{"formula": "MgPdSn", "sg": "Pnma", "xc": "r2SCAN, from the optical spectrum", "plasma energy of the free electrons [eV]": 4.16}
{"formula": "(001) Be2CoNi surface", "sg": "No. 139", "case": "no spin", "xc": "DFT-r2SCAN", "surface energy [J/m²]": 2.96}
{"formula": "F4Na2Ni", "sg": "No. 55", "xc": "DFT-HSE06", "highest vibration at Γ, without the longitudinal shift, in HSE06 [cm⁻¹]": 463, "strength of the strongest infrared line in HSE06 [km/mol per formula unit]": 325, "strength per volume of all the infrared lines in HSE06 [km/mol per Å³]": 13.78, "share of the strongest infrared line in the strength of all, in HSE06 [%]": 28, "frequency of the strongest infrared line in HSE06 [cm⁻¹]": 278}
{"formula": "NO2F", "sg": "Cmcm", "xc": "BSE on r2SCAN", "linear dichroism of the F K edge [Mb]": 11.19, "depth of the F K edge's first peak under the conduction band by the Bethe-Salpeter equation [eV]": 6.3}
{"formula": "ClMoN", "sg": "No. 59", "xc": "DFT-r2SCAN", "net moment [μB per atom]": 0.00}
{"formula": "AlNaSb4", "sg": "No. 62", "case": "temperature: 300", "xc": "r2SCAN+rVV10", "lattice thermal conductivity in its best direction at 300 K by the Boltzmann equation in r2SCAN [W/(m K)]": 1.62, "mean lattice thermal conductivity with one isotope of each element at 300 K by the Boltzmann equation in r2SCAN [W/(m K)]": 0.86, "share of the heat-carrying phonons' scattering that is by four-phonon collisions at 300 K by the Boltzmann equation in r2SCAN [%]": 19.8, "free path beyond which half of the heat is carried at 300 K by the Boltzmann equation in r2SCAN [nm]": 8.6, "lattice thermal conductivity along a at 300 K by the Boltzmann equation in r2SCAN [W/(m K)]": 0.48, "lattice thermal conductivity along b at 300 K by the Boltzmann equation in r2SCAN [W/(m K)]": 1.62}
{"formula": "Al3LaO9Sr3", "sg": "No. 161", "xc": "DFT-HSE06", "net moment [μB per atom]": 0.00}
{"formula": "GeSi8As7", "sg": "P-3m1", "case": "(0001) surface", "xc": "DFT-r2SCAN", "ionization potential [eV]": 4.96}